Calculated properties

An In atom (neighbours O at 2.06, 2.14, 2.16, 2.20 and 2.20 Å; H at 2.17 Å; nearest metal Ga at 2.97 Å; 2.17 Å from the defect) at an O vacancy holding one H (charge 0; as H on metal; the missing O was bonded to 3 In and 1 Zn; nearest metals Zn at 1.8 Å, In at 1.9 Å, In at 2.3 Å, In at 2.3 Å and Ga at 3.5 Å) in a-InGaZnO₄ was studied in LAK on r²SCAN geometries (remark: a learned potential made the glass; it may ionize in a larger cell; this form is never the stable one in HSE06), where its N_s↑ − N_s↓ in the atom's PAW sphere equals 0.007 electrons, its n_p↑ − n_p↓ within the atomic PAW sphere equals 0.004 electrons and its n_d↑ − n_d↓ in the atom's PAW sphere equals 0.003 electrons.
Within r²SCAN+rVV10, the reaction O-WCl5* + H → O-WCl4* + HCl (ligand's removal by a hydrogen atom; following O-H* + WCl6 → O-WCl5* + HCl; the grafted W is bonded to one O of the surface) on α-cristobalite SiO₂(101) with a single-silanol density of 4.9 nm⁻² (cell area 1.63 nm²) is found to have a ΔZPE (separated reactants → separated products) of 0.14 eV.
The reaction NH3(g) → NH2* + H* (dissociative adsorption) at neighbouring atoms of two dimers in one row (bare Si and bare Si) on bare Si(001)-2×1 surface (2.36 nm² supercell) was studied in transition-state theory on r²SCAN+rVV10 (remark: this method missed its lab check on barriers; a state with two lone dangling bonds may have a lower, spin-polarized form), where its lg(k/s⁻¹), adsorbed state → TS, at 400 °C equals 7.1, its lg(k/s⁻¹), adsorbed state → TS, at 600 °C equals 8.3, its lg(k/s⁻¹), adsorbed state → TS, at 800 °C equals 9.1 and its lg(k/s⁻¹), adsorbed state → TS, at 1000 °C equals 9.7.
Ca on Ga's site next to a vacancy of O in beta-Ga2O3 in C2/m (charge +3, spin 1, on the Ga site with 4 O at a mean 1.84 Å and the O site with 3 Ga at a mean 1.91 Å, about C1 symmetry, nucleus: O with 3 Ga at 1.84 to 1.98 Å, 2.55 Å from the atom with the most spin) was studied in HSE06, where its N_p↑ − N_p↓ in the atom's PAW sphere equals 0.107 electrons.
Within optB88-vdW//rev-vdW-DF2, *CCHCH₂O → *CH₂CHC + *O over Pt(111) (remark: the same calculation in rev-vdW-DF2 missed its lab check) is found to have an activation energy from the adsorbed reactant of 1.08 eV.
the gas-phase dissociative electron attachment e⁻ + BMe2(Me-amd) → BMe2⁻ + Me-amd (Me-amd: N,N'-dimethylacetamidinato) was studied in ωB97M-V//ωB97X-D3(BJ) (remark: not checked against measurements), where its reaction threshold energy from thermochemistry at 0 K equals 5.10 eV.
Within r²SCAN+rVV10, an N atom (in C6H18N3Zr; bonded to 2 C and Zr, and to Al of the surface) of the adsorbed product of the step O-H* + Zr(NMe2)4 → O-Zr(NMe2)3* + HNMe2 on chlorinated α-Al₂O₃(0001) surface with 5.1 nm⁻² terminal Cl and 5.1 nm⁻² bridging OH (coverage = 0.73/nm2) (remark: the product may have lower forms) is found to have an interatomic distance between bonded N and C atoms of 1.49 Å, an interatomic distance between bonded N and Zr atoms of 2.29 Å, a N–Al(surf) bond length of 1.88 Å and a height relative to the topmost heavy atom of the surface before adsorption of -0.3 Å.
Within HSE06 ΔSCF, a Zr atom (bonded to 6 O at 2.09 to 2.29 Å; 2.1 Å from the defect's centre; 4.1 Å into the orthorhombic Hf0.5Zr0.5O2 from the interface) at an O vacancy (charge 0; 3.0 Å into the orthorhombic Hf0.5Zr0.5O2 from the interface) in a stack of orthorhombic Hf0.5Zr0.5O2(100) on amorphous SiO2 (remark: atoms' shifts narrowly missed their lab check; one small model of the interface; the alloy is an ordered stand-in) is found to have a chemical shift of the Zr 3d line relative to its mean in defect-free orthorhombic Hf₀.₅Zr₀.₅O₂ of -0.62 eV.
A free-standing 1.12 nm thick (110) film of W in Im-3m (5 atomic layers, with 7 N atoms/nm² adsorbed in an ordered layer on the top face, 300 K, current along [1-1-1]) was studied in RPBE on rescaled r²SCAN geometries (remark: not checked against measurements), where its ballistic electrical conductance per unit width with a rigid -0.2 eV shift of the Fermi level equals 11.4 G₀/nm, its ballistic electrical conductance per unit width with a rigid -0.1 eV shift of the Fermi level equals 11.8 G₀/nm, its ballistic electrical conductance per unit width with a rigid +0.1 eV shift of the Fermi level equals 11.3 G₀/nm and its ballistic electrical conductance per unit width with a rigid +0.2 eV shift of the Fermi level equals 11.9 G₀/nm.
Within r²SCAN+rVV10, the reaction O-H* + Si(OEt)4 → O-Si(OEt)3* + EtOH (first ligand exchange) on monoclinic HfO₂(1̄11) with hydroxyl coverages of 2.3 OH/nm² (terminal) and 2.3 OH/nm² (bridging) (1.31 nm² supercell) (remark: this method missed its lab check on barriers; the path ends above the lowest product, and the step's own rise may be far lower) is found to have a maximum uphill energy along the full pathway through desorption, from any state to any later one of 0.94 eV.
The H–Si complex (Hᵢ–Si_Al) in rhombohedral AlLaO₃ in No. 167 (charge 0, atom: Al with 1 H at 1.82 Å and 6 O at 1.86 to 2.34 Å, 1.8 Å from the defect) was studied in HSE06 ΔSCF on r²SCAN geometries (remark: such values missed their lab check, which had only other elements), where its E_B(Al 2p) − E_B(Al 2p, perfect crystal) equals 0.13 eV.
Within r²SCAN with a full core hole, an O atom (of a hydroxyl; neighbours Zn at 2.06 Å (which has 4 O), Zn at 2.07 Å (4 O), In at 2.18 Å (6 O); H at 0.979 Å; 0.98 Å from the defect) at interstitial H (charge +1; as a hydroxyl; nearest metals Zn at 2.3 Å, Zn at 2.5 Å, Zn at 2.5 Å, Zn at 2.5 Å and In at 2.6 Å) in amorphous ternary oxide containing indium and zinc in a mole ratio of 1 to 3 (remark: such values missed their lab check; a learned potential made the glass) is found to have a change in oxygen K-edge X-ray absorption onset energy from that of the same atom without the defect of 2.24 eV and a shift of the intensity-weighted mean energy of the O K-edge absorption vs. the same atom with the defect absent of 0.75 eV.